Simulation summary

NbRuCu$_2$ (space group P4/mmm, tetragonal) by DFT (PBEsol) => lowest zone-centre optic mode frequency (negative when imaginary) 157.0 cm-1, 300 K lattice-scattering resistivity in the basal plane 18.89 uOhm cm, 300 K lattice-scattering resistivity along c 41.09 uOhm cm, λ$_e$-ph 0.470, 300 K electron mean free path 4.436 nm
ordered CsAuSe$_{1.5}$S$_{0.5}$ (space group Amm2, orthorhombic) by optB88-vdW => CBM effective mass 0.58 mₑ
copper aluminum telluride (CuAlTe$_2$) (space group R3m, rhombohedral), +4.5% uniaxial strain along [1-100], other dimensions held by DFT (PBEsol) => lowest zone-centre optic mode frequency (negative when imaginary) 40.30 cm-1
ordered Ga$_{0.25}$Al$_{0.75}$As$_{0.75}$Sb$_{0.25}$ (space group P3m1, trigonal) by HSE06 hybrid DFT => volume 24.5 Å3/atom
SrAl$_2$HfO$_6$ (space group R3, rhombohedral) by HSE06 hybrid DFT => enthalpy of formation -3.18 eV atom⁻¹
TaMoRu3Co3 (space group P4mm) by DFT (PBEsol) => volume 12.8 Å3/atom
BN (space group Fmm2), +4.5% shear strain between [001] and [100] by GFN1-xTB (tight binding) => energy relative to the unstrained structure 17.53 meV atom⁻¹, shear stress τ 13.44 GPa
CsVAs2 (space group Fd-3m) by r2SCAN meta-GGA => lowest zone-centre optic mode frequency (negative when imaginary) 19.29 cm-1